Calculated properties

Q: What does r2SCAN give for InPt2Zr (space group Fm-3m, no. 225) (r2SCAN structure) (remark: the lattice has imaginary phonons at 295 K in one or more functionals)?
A: The mean Fermi velocity is 6.91 ×10⁵ m/s.